Simulation summary

crystal, system, theory, remark, system potential energy measured from that of the unperturbed target and the free projectile [eV]
rearranged amorphous Si3N4 with F and NH, "one impact of a neutral 50 eV Ar atom, incident at 55° from the normal, on a line that passes 0.90 Å from H 0.7 Å above the top and 0.89 Å from N at the top, slab at 0 K, at the moment of the greatest force on the projectile", RPBE on r2SCAN geometries, "not checked against measurements; one trajectory, not a mean; a learned potential made the glass", 14.44
reconstructed a-SiO2 surface with F, "one impact of a neutral 25 eV Kr atom, θ = 0°, impact point 0.1 Å from the uppermost Si atom, impact parameter 0.89 Å to an F at +0.8 Å and 0.10 Å to an Si at −0.4 Å relative to the top, Ts = 0 K, at the instant of maximum projectile force", PBEsol on r2SCAN geometries, "not checked against measurements; one trajectory, not a mean; a learned potential made the glass", 10.51
"initially bare W(110), after adding 14.2 O per nm²", "one impact of a neutral 25 eV Ar atom, incident along the normal, aimed at a point 0.1 Å from the highest W atom, on a line that passes 1.59 Å from O 1.2 Å above the top and 1.61 Å from O 1.2 Å above the top, slab at 0 K, at the moment of the greatest force on the projectile", RPBE on r2SCAN geometries, "not checked against measurements; one trajectory, not a mean", 20.15
bare monoclinic HfO2(-111), "one impact of a neutral 50 eV Ar atom, incident at 75° from the normal, on a line that passes 0.52 Å from O at the top and 1.84 Å from Hf 0.9 Å below the top, slab at 0 K, at the moment of the greatest force on the projectile", DFT (r2SCAN), "not checked against measurements; one trajectory, not a mean", 14.16
bare amorphous Al2O3, "one impact of a neutral 25 eV Ar atom, normal incidence, impact line 0.83 Å from an O atom 1.5 Å below the top and 1.21 Å from an Al atom 1.9 Å below the top, slab at 0 K, at peak force on the projectile", RPBE on r2SCAN geometries, "not checked against measurements; one trajectory, not a mean; a learned potential made the glass", 9.26
monolayer of WSe2, "one impact of a neutral 15 eV Ar atom, incident along the normal, aimed at a point 0.1 Å from the highest atom, which is Se, on a line that passes 0.10 Å from Se at the top and 1.81 Å from W 1.7 Å below the top, slab at 0 K, at the moment of the greatest force on the projectile", r2SCAN+rVV10 on r2SCAN geometries, "not checked against measurements; one trajectory, not a mean", 10.30
p(2×2) asymmetric-dimer model of clean Si(100), "one impact of a neutral 5 eV F atom, normal incidence, aimed 0.1 Å from the topmost Si atom, impact parameters 0.10 Å to top-layer Si and 1.82 Å to Si lying 1.4 Å below the top, slab temperature 0 K, at maximum force on the projectile", PBEsol on r2SCAN geometries, "not checked against measurements; one trajectory, not a mean", 1.29
pristine Cu(111), "one impact of a neutral 5 eV F atom, 0° incidence along the surface normal, b = 0.71 Å and b = 1.90 Å for two top-layer Cu atoms, Ts = 0 K, when the projectile feels the largest force", r2SCAN+rVV10 on r2SCAN geometries, "not checked against measurements; one trajectory, not a mean", 1.53